DFT results

ωB97M-V//ωB97X-D3(BJ) predicts that gaseous ScCp(SH) (name: (cyclopentadienyl)(sulfanyl)scandium) (remark: not checked against measurements; a ground state's spin is unsure) has an AEA of 0.64 eV.